{"compound": "VZrO4", "space_group": "C2/m, monoclinic", "method": "r²SCAN+D3(BJ)", "ΔE_f [eV/atom]": -3.12}
{"compound": "NaNiF3", "space_group": "Cmcm", "system": "neutral F vacancy (site 2 of 2), 30-atom cell", "method": "PBEsol+SOC", "remark": "not the ground state", "total spin magnetic moment of the cell [Bohr magnetons]": 10.98, "maximum site-projected spin moment [Bohr magnetons]": 1.661, "magnitude of the largest atomic orbital magnetic moment [Bohr magnetons]": 0.149}
{"compound": "Cd3STe2 (11-20) surface", "space_group": "P3m1, trigonal", "system": "slab thickness = 11.1 Å", "method": "HSE06", "specific surface energy [J m-2]": 0.20}
{"compound": "HgRbCsTe", "space_group": "F-43m, cubic", "system": "Sb_Te, on 1 of 8 sublattice sites", "method": "PBEsol", "remark": "doubtful: differences from other cells or methods may come from unequal k-meshes, smearings or other settings", "maximum site-projected spin moment [Bohr magnetons]": 0.624}
{"compound": "PtCa2O4", "space_group": "Pbam, orthorhombic", "method": "MACE-MPA-0 (machine-learned potential)", "ΔE_f [eV/atom]": -2.16}
{"compound": "Al4RhY2Ge2", "space_group": "I4/mmm, tetragonal", "method": "r²SCAN+SOC", "electronic density of states near the Fermi level (within about 0.2 eV) [states/eV per atom]": 0.242}
{"compound": "FeCl3", "space_group": "P1", "system": "S substituting for Cl (site 3 of 6), 1 in 24", "method": "BEEF-vdW", "total spin magnetic moment of the cell [Bohr magnetons]": 1.004, "maximum site-projected spin moment [Bohr magnetons]": 3.661}
{"compound": "Fe7Si", "space_group": "I4/mmm, tetragonal", "method": "r2SCAN", "electronic density of states near the Fermi level (within about 0.2 eV) [states/eV per atom]": 0.646, "electron spin polarization in an energy window around E_F [%]": -44.32, "maximum site-projected spin moment [Bohr magnetons]": 2.568}
{"compound": "AlGa2Au3", "system": "(001)-oriented film, film thickness ca. 10 Å, Miller indices {001} in the underlying tetragonal lattice, Ag substitution at the outermost Au positions", "method": "r2SCAN", "electronic density of states near the Fermi level (within about 0.2 eV) [states/eV per atom]": 0.206}
{"compound": "MgZn4S3Te2", "space_group": "Cm", "system": "neutral Cu interstitial, 30-atom cell", "method": "r²SCAN+D3(BJ)-ATM", "remark": "doubtful: the moment doesn't fit the electron count, so bands are partly filled on this k-mesh", "total spin magnetic moment of the cell [Bohr magnetons]": 0.875, "maximum site-projected spin moment [Bohr magnetons]": 0.078}
{"compound": "Ti4SiBi2", "system": "(101)-oriented film, ≈9-Å-thick layer, indices in the ordered crystal's lattice basis", "method": "PBEsol", "E_vac − E_F [eV]": 3.82}
{"compound": "HfAuN", "space_group": "Pmmn", "system": "(100) surface, 9.2 Å film", "method": "LDA", "electronic density of states near the Fermi level (within about 0.2 eV) [states/eV per atom]": 0.225}
{"compound": "Ga2In3As2Sb3 (100) surface", "space_group": "I-4m2, tetragonal", "system": "slab thickness = 8.7 Å", "method": "HSE06", "CBM depth below vacuum [eV]": 3.93}
{"compound": "Co3Ir3WNb", "space_group": "Amm2, orthorhombic", "system": "Mn_Co (site 2 of 2), on 1 of 12 sublattice sites", "method": "r2SCAN", "electronic density of states near the Fermi level (within about 0.4 eV) [states/eV per atom]": 0.535, "electron spin polarization in an energy window around E_F [%]": -19.56, "total spin magnetic moment of the cell [Bohr magnetons]": 13.52, "maximum site-projected spin moment [Bohr magnetons]": 3.302}
{"compound": "MnPSe4", "space_group": "C2/m, monoclinic", "system": "2D slab, 1L", "method": "HSE12s", "remark": "doubtful", "E_vac − E_F [eV]": 5.50}
{"compound": "SnAuSr", "space_group": "P-6m2, hexagonal", "method": "r2SCAN", "a-axis lattice constant [Å]": 4.826, "cell length c [Å]": 4.057, "ρ [g/cm3]": 8.182, "⟨d_NN⟩ [Å]": 3.007, "mean separation ⟨d⟩ between gold and its 3 closest neighbors [Å]": 2.786}